Computed values

| compound | space group | system | theory | remark | result |
|---|---|---|---|---|---|
| AlIr2Sr2 | C2/c | - | r²SCAN | - | ratio of absorption cross-section to particle volume for a small sphere suspended in water at wavelengths of 400 to 700 nm 15 μm²/μm³; ratio of absorption cross-section to particle volume for a small sphere suspended in water at wavelengths of 700 to 1350 nm 6.1 μm²/μm³ |
| IrPd3Pt12 | P4/mmm | - | r²SCAN | - | plasma frequency 4.85 eV; square root of the mean-square Fermi velocity 2.76 ×10⁵ m/s; ρλ 6.64 ×10⁻¹⁶ Ω m²; lowest free-carrier plasma energy 4.15 eV; ωp,max 5.16 eV; ρλ along the most favorable axis 5.92 ×10⁻¹⁶ Ω m² |
| Al3Cu2Hf2 | Cmcm | - | r²SCAN | - | Vzz(Cu) 4.14 ×10²¹ V/m²; (Vxx − Vyy)/Vzz at the Cu site 0.21; absolute value of the nuclear quadrupole coupling constant of copper 22.0 MHz; highest-frequency Cu NQR line 11.1 MHz |
| Y3RuGa3Sn2 | P-62m | 99Ru Mössbauer spectrum | r²SCAN | - | chemical isomer shift of Ru relative to ruthenium metal -0.32 mm/s; ruthenium nuclear quadrupole coupling e²Qq 0.16 mm/s; Vzz(Ru) 2.04 ×10²¹ V/m²; (Vxx − Vyy)/Vzz at the Ru site 0.00 |
| CH7NO | Pbca | - | HSE06 | - | calculated energy band gap 6.9 eV |
| CaMgOY2 | P4/mmm | - | r²SCAN | - | L* value 76; colour parameter a* -1; b* value -4; chroma C* 4 |
| BaCoN3 | Cmcm | - | r²SCAN | - | average atomic basin volume of barium from Bader analysis 24.2 Å3; average atomic basin volume of cobalt from Bader analysis 10.6 Å3; average atomic basin volume of nitrogen from Bader analysis 13.3 Å3 |
| TiTa2B4 | Immm | - | r²SCAN | metallic, and in good metals electrons carry most of the heat | Wiedemann–Franz electronic thermal conductivity at 300 K 78 W/mK; K/G 1.20; longitudinal wave speed cL 7.53 km/s; transverse wave speed cT 4.73 km/s; Debye sound velocity vD 5.21 km/s; T_Debye 718 K; amorphous limit of the lattice thermal conductivity 2.0 W/mK |
| Y4AsTe2Se | P2/m | - | r²SCAN+rVV10 | - | L* value 55; colour parameter a* 6; b* value 2; chroma C* 7 |
| Ag3Cl8Tc | C222 | - | r²SCAN+rVV10 | - | plasma frequency 1.50 eV; square root of the mean-square Fermi velocity 1.97 ×10⁵ m/s; ρλ 59.2 ×10⁻¹⁶ Ω m²; lowest free-carrier plasma energy 0.21 eV; ωp,max 1.87 eV; ρλ along the most favorable axis 38.6 ×10⁻¹⁶ Ω m² |
| C6H10FNO4 | P-1 | - | r²SCAN+rVV10 | - | closest H–O contact distance 0.98 Å; closest H–N contact distance 1.03 Å; closest C–H contact distance 1.09 Å; closest C–O contact distance 1.21 Å; closest C–F contact distance 1.38 Å |
| RuPtZnAl | F-43m | - | r²SCAN | - | ratio of absorption cross-section to particle volume for a small sphere suspended in water at wavelengths of 400 to 700 nm 19 μm²/μm³; ratio of absorption cross-section to particle volume for a small sphere suspended in water at wavelengths of 700 to 1350 nm 8.3 μm²/μm³ |